Simulation summary

r²SCAN run on cubic FeRuRhSi (space group F4̄3m, no. 216) finished: V/N = 12.8 Å³/atom
r2SCAN+U run on CdMn2O4 (space group I41/amd) finished: DOS effective mass m_d* of the conduction band = 1.8 m_0, N_C (300 K) = 6.3e+19 cm⁻³, energy distance to the next-lowest conduction band with the same spin orientation = 0.08 eV, hole effective mass = 2.1 m_0, valence-band density-of-states effective mass = 5.2 m_0, valence-band effective DOS at room temperature = 3e+20 cm⁻³